H/Si(001)-(2×1), band of the Ge-H stretch of GeH bonded to three Si (one mode per cell) at the reacting site after the step H* + H* → H2(g) (with one atom from each of two neighbouring top atoms that aren't dimerised (SiH-H and GeH-H); each site atom also has an outer H), simulation cell of 2.4 nm²
functional: rev-vdW-DF2
remark: the product may have lower forms
harmonic vibrational wavenumber ν̃: 1984 1/cm

amorphous SiO₂ with 4.1 OH/nm², band of the torsion of OH bonded to Si (one mode per cell) at the reacting site after the step O-H* + Si(nPr)(OMe)3 → O-Si(nPr)(OMe)2* + MeOH, simulation cell of 1.5 nm²
functional: r2SCAN+rVV10
remark: such values missed their lab check in r2SCAN+rVV10; one small patch, and a learned potential made the glass; the product may have lower forms; less sure, as it couples to atoms that were held
harmonic vibrational wavenumber ν̃: 759 1/cm
ν̃_harm with H replaced by ²H: 548 1/cm